Calculated properties

Formula  Symmetry  Functional  Formation energy from the elements [eV per atom]
Fr2RbTlBr6  No. 225  r2SCAN+rVV10  -1.45
CaSn2Se4  No. 63  r2SCAN+rVV10  -0.91
NaCa2CeO4  No. 139  r2SCAN+U  -3.12
YPdAgAu  No. 216  r²SCAN  -0.62
Ca2Fe22O33  No. 1  r2SCAN+U  -1.78
SrPt2SnGe  No. 129  r²SCAN  -0.85
CaCrZr2N4  No. 63  r²SCAN  -1.45
RbPaOSe2  No. 11  r2SCAN+rVV10  -2.19